Computed values

transition-state theory with Eckart tunneling on ωB97M-V//ωB97X-D3(BJ) predicts that the gas-phase reaction B(CH<sub>3</sub>)<sub>3</sub> + N<sub>2</sub>H<sub>4</sub> → B(CH<sub>3</sub>)<sub>2</sub>(NHNH<sub>2</sub>) + CH<sub>4</sub> (remark: this method missed its lab check on rates) has a log10 of the reaction probability per collision (100 °C, high-pressure limit) of -17.2, a log10 of the reaction probability per collision (200 °C, high-pressure limit) of -14.8, a log10 of the reaction probability per collision (300 °C, high-pressure limit) of -13.1 and a log10 of the reaction probability per collision (400 °C, high-pressure limit) of -11.9.